- amorphous Si2N2O, reaction Si-O + NH3 → Si-NH2 + H-O of one molecule with one Si-O bond, at one 1.63 Å bond picked for a low transition state, with the attacked Si bonded to 3 O and 1 N, and the leaving O to 2 Si at an angle of 122° to the bond: r2SCAN+rVV10 (remark: a learned potential made the glass) ZPE correction to the energy of the reactant complex (relative to the isolated molecule and pristine glass) 0.15 eV
- organosilica glass (SiCOH) with Si:CH3 = 3:2 (model composition Si27C18O45H54), reaction Si-O + NH3 → Si-NH2 + H-O of one molecule with one Si-O bond, at one 1.63 Å bond picked as typical, with the attacked Si bonded to 3 O and 1 C, and the leaving O to 2 Si at an angle of 148° to the bond: r2SCAN+rVV10 (remark: this method missed its lab check on reaction energies; the glass is a bond-switching model) energy change on reaction, starting from the free gas and the gas-free glass (negative when favoured) 0.57 eV
- gas-phase dissociative ionization e⁻ + GaHMe → GaH + CH3⁺ + 2 e⁻: r2SCAN-D4//ωB97X-D3(BJ) (remark: not checked against measurements) thermochemical threshold at 0 K 11.66 eV
- NH3 on CoSi(100) with mixed Co/Si termination, 1.17 nm² cell: harmonic free energies on optB88-vdW//rev-vdW-DF2 (remark: not checked against measurements; rough, and ignores reactions) equilibrium adlayer density at 200 °C in 10 Pa NH3 0.9 per nm², equilibrium adlayer density at 300 °C in 10 Pa NH3 0.0 per nm², equilibrium adlayer density at 400 °C in 10 Pa NH3 0.0 per nm²
- amorphous In-Ga-Zn oxide (In:Ga:Zn = 5:1:3), O atom (bonded to 1 In, 1 Ga and 2 Zn; 3.08 Å from the defect) at an O vacancy holding one H (charge -1; as H on metal; the missing O was bonded to 1 Ga and 2 Zn; nearest metals Zn at 2.0 Å, Zn at 2.0 Å, Ga at 2.1 Å, In at 2.6 Å and Ga at 3.3 Å): DFT (r2SCAN) (remark: such values missed their lab check; a learned potential made the glass; metals trap two of the electrons, and in HSE06 such forms are almost never as stable as charge +1) ¹⁷O quadrupole coupling constant (C_Q) -4.53 MHz, ηQ 0.61
- OH-terminated amorphous InGaZnO4 (6.9 OH/nm²), reaction O-H* + O-Zr(C5H5)(NMe2)2* → (O)2Zr(C5H5)(NMe2)* + HNMe2 (later ligand exchange; following O-H* + ZrCp(NMe2)3 → O-Zr(C5H5)(NMe2)2* + HNMe2; the grafted Zr is bonded to two O of the surface), 1.16 nm² cell: RPBE//r2SCAN+rVV10 (remark: r2SCAN+rVV10 missed its lab check on barriers; a higher saddle may lie on the way; may be largely strain; one patch of a glass that a learned potential made) activation barrier 1.32 eV, reverse barrier from the adsorbed products 0.56 eV, energetic span of the reaction path, desorption included (largest rise from any state to a later one) 1.32 eV
- Ca-alloyed BaZrO3 perovskite with 1 Ca on the Ba sublattice per 8 formula units, stress-free, space group Pm, pseudocubic axes a ≤ b ≤ c: PBEsol on r2SCAN+rVV10 geometries (remark: not checked against measurements) average a-axis dynamical effective charge of barium 2.70 e, average Born effective charge of Ba along the b axis 2.70 e, ⟨Z*cc⟩ of Ba 2.77 e, average a-axis dynamical effective charge of calcium 2.57 e, average Born effective charge of Ca along the b axis 2.42 e, ⟨Z*cc⟩ of Ca 2.67 e
- Si (space group Fd-3m, #227), interstitial silver atom at an extrinsic-type stacking fault lying in the (111) plane, charge +1, relative to its lowest site in the bulk: r2SCAN (VASP) (remark: not checked against measurements) E_site at d = 0.4 Å from the fault center (next to 4 Si) -0.037 eV, E_site at d = 3.1 Å from the fault center (next to 6 Si) -0.225 eV, E_site at d = 15.3 Å from the fault center (next to 4 Si) 0.001 eV
- Sn on B's site beside Cl on N's site in free-standing monolayer h-BN: rev-vdW-DF2 (remark: the conduction band edge is a weakly bound state; such values missed their lab check) (0/+1) defect level below the bottom of the conduction band 3.74 eV, (−1/0) defect level below the bottom of the conduction band 1.69 eV
- saddle point for the gas-phase SiBr4 + H → SiBr3 + HBr abstraction reaction, doublet path: ωB97X-D3(BJ) length of the breaking Si–Br bond 2.40 Å, Mayer bond order for the Si-Br bond being cleaved 0.87, bond-forming H···Br distance 1.67 Å, MBO of the forming H–Br bond 0.48
- thermal ALD of Rh on Rh(111) using sequential pulses of Rh(hfac)(CO)2, NH3 and H2, doses: 10 Pa for 2 s then 100 Pa for 10 s then 100 Pa for 10 s, with 5 s purges, hfac: hexafluoroacetylacetonate: a mean-field microkinetic model on RPBE//rev-vdW-DF2 (worse than guessing on published processes) (remark: this model missed its lab check; the model has no sink for the precursor's carbon, so any that stays limits growth; no sign that the precursor is stable) highest temperature of the ALD window, scanned from 50 to 400 °C 400 °C
- wurtzite GaN with 8.33% Y on the cation sublattice, (0001) film at +3% biaxial strain, one quasi-random Ga44Y4N48 cell, single domain: DFT (LDA) (remark: not checked against measurements) piezoelectric stress coefficient e33 1.60 C m⁻², piezoelectric stress coefficient e31 -0.27 C m⁻², piezoelectric stress coefficient e15 -0.17 C m⁻², piezoelectric modulus e31,f of a laterally clamped film -0.80 C m⁻²
- aqueous-phase [Sc(OH)2(H2O)4]+, octahedral, singlet: B3LYP-D4/C-PCM with no outer waters (remark: a structure keeps a stray imaginary mode) harmonic frequency of the highest-energy normal mode 3842 cm-1
- gas-phase reaction MoOCl4 → MoCl4 + O: rev-vdW-DF2//PBE0-D3(BJ) (remark: not checked against measurements) enthalpy change for the reaction at 298 K 553.2 kJ mol⁻¹
- He + Cs system (two neutral atoms in free space), lowest electronic state found, relative to the separate atoms: scalar-relativistic LDA (remark: not checked against measurements) interatomic potential energy U(r) at r = 2.4 Å 0.283 eV, interatomic potential energy U(r) at r = 2.6 Å 0.152 eV, interatomic potential energy U(r) at r = 2.8 Å 0.091 eV, interatomic potential energy U(r) at r = 3 Å 0.060 eV, interatomic potential energy U(r) at r = 3.25 Å 0.039 eV, interatomic potential energy U(r) at r = 3.5 Å 0.026 eV
- substitutional N at the O site in a-InGaZnO with In:Ga:Zn = 5:1:6, charge -1, as a nitride ion, with N bonded to Zn at 2.02 Å, Zn at 2.05 Å, In at 2.15 Å, In at 2.29 Å, Zn at 2.45 Å: DFT (r2SCAN) (remark: a learned potential made the glass) highest harmonic frequency from a partial Hessian of the defect atoms only 559 cm-1, AIM charge q(N) of that atom -1.54 e
- NbNiGe (space group Pnma), r2SCAN structure, axes b < a < c: r2SCAN+SOC + Boltzmann transport with a constant mean free path (remark: not checked against measurements) orbital contribution to the transverse MR ratio (3-axis avg., B·λ = 100 T·nm) 2.9 %, orbital contribution to the transverse MR ratio (3-axis avg., B·λ = 1000 T·nm) 59 %, relative resistivity change from orbital motion in a longitudinal magnetic field, averaged over three axes at Bℓ = 100 T nm 1.1 %, relative resistivity change from orbital motion in a longitudinal magnetic field, averaged over three axes at Bℓ = 1000 T nm 16 %
- a-In-Zn-O (cation ratio In:Zn = 1:1), Zn atom (neighbours O at 1.97, 1.99, 2.13 and 2.17 Å; H at 1.76 Å; nearest metal Zn at 2.92 Å; 1.76 Å from the defect) at interstitial H (charge 0; as H on metal; nearest metals Zn at 1.7 Å, Zn at 1.8 Å, In at 3.0 Å, In at 3.1 Å and Zn at 3.2 Å): HSE06 on r2SCAN geometries (remark: a learned potential made the glass; the structure isn't a minimum in HSE06; the isotropic part lacks core polarization; this form is never the stable one in HSE06) zinc-67 isotropic hyperfine constant -27.6 MHz, principal ⁶⁷Zn hyperfine coupling constant of smallest magnitude -8.8 MHz, ⁶⁷Zn HFC tensor principal value of intermediate magnitude -31.4 MHz, largest-magnitude principal value of the ⁶⁷Zn hyperfine tensor -42.4 MHz
- one Mo atom on free-standing pristine monolayer h-BN: rev-vdW-DF2 on r2SCAN+rVV10 geometries (remark: not checked against measurements; assumes that the spin changes freely) trans-sheet penetration energy barrier measured from the as-landed position 4.64 eV
- O vacancy with added 2 H near the interface of orthorhombic Hf0.5Zr0.5O2(100) on amorphous SiO2, 0.3 Å into the orthorhombic Hf0.5Zr0.5O2 from interface 1: HISS (remark: one site in one model; the passivant doesn't stay bonded at the defect; the same calculation in HSE06 missed its lab check) Fermi energy, from the orthorhombic Hf0.5Zr0.5O2 VBM, at which charge states +4 and +2 are equally stable 3.41 eV
- transition state 1 in the aqueous-phase In–O scission of the In2O3 model cluster In(OH)F(H2O)-OIn(OH)2(H2O) by HF, 3 further explicit waters, etchant at 1 mol/L, a path on which the metal first binds the new group; at this point: In-F forms: B3LYP-D4/C-PCM internuclear distance of the scissile In–O bond to the leaving group 2.151 Å, modulus of the imaginary frequency ωi 101 cm-1, d(In–F) of the forming bond 2.874 Å, angle θ between the incipient bond and the bond to the leaving group (LG) 66 degrees
- surface reaction cyclo[CH2CH2CH2CH2CH2CH](ads) → cyclo[CH2CH2CH2CH2CHCH](ads) + H(ads) on Ir(111): rev-vdW-DF2 (remark: this method missed its lab check) barrier height from the adsorbed reactant to the transition state 0.58 eV
- an extra Ag atom in amorphous Ta40W35Si25, relaxed from the largest voids, mean over sites: PBEsol on r2SCAN geometries (remark: the same calculation in r2SCAN missed its lab check; a learned potential made the glass; other atoms move most in some hops; the glass settled further at some sites; single hops understate the barrier to diffusion) lowest barrier for a single hop 1.41 eV, E_sol(TS) of the lowest-barrier hop, ref. bulk Ag 3.09 eV
- Al (space group Fm-3m, #225), decohesion at a (111) layer of tantalum atoms substituting for aluminum, 3.63 Ta per nm² or 1 per 4 primitive cells of the plane, neutral cell, cut between atomic planes 2.30 Å apart: r2SCAN+rVV10 on r2SCAN geometries (remark: not checked against measurements) rigid ΔW_sep per Ta atom (doped minus pure crystal) 0.66 eV, rigid-block cohesive strength estimated at the separation of maximum traction in r2SCAN 16.4 GPa, estimated change in peak cohesive stress (σ_max − σ_max,pure)/σ_max,pure at the r2SCAN peak-traction opening 17.1 %